DFT results

r2SCAN run on rubidium potassium gold arsenide RbKAuAs (P21/m) (remark: doubtful) finished: mean electronic relative permittivity = 6.219, long-wavelength refractive index (mean over directions) = 2.494
r²SCAN-L run on beryllium magnesium cadmium telluride BeMgCd2Te4 (Cm) finished: formation energy = -0.58 eV/atom
PBEsol run on Al5AsSb4 (I-4m2) finished: mean electron effective mass = 0.16 m_e
PET-OMAD-S (machine-learned potential) run on V6CN2 (P312) finished: formation energy = -0.96 eV/atom